HSE06 hybrid DFT predicts that alpha-Zn2V2O7 has a computed energy gap of 4.04 eV.

DFT (PBEsol) predicts that Zr2MoRh (Fm-3m) has an average DOS within approximately ±0.2 eV of the Fermi level of 0.780 states/eV per atom, an average v_F of 3.918 10⁵ m/s, a shear modulus (VRH average) of 73.65 GPa, a Young's modulus E in the Hill approximation of 193.9 GPa, an elastic stiffness coefficient c11 of 320.2 GPa and an elastic stiffness coefficient c12 of 103.7 GPa.

HSE06 hybrid DFT gives Zn2Cd2SeS2Te (Cm, #8) a formation energy from the elements of -0.75 eV atom⁻¹.

revTPSS predicts that cobalt nickel boride (CoNiB2) (Amm2, #38) has an average DOS within approximately ±0.2 eV of the Fermi level of 0.506 states/eV per atom and an average v_F of 3.344 10⁵ m/s.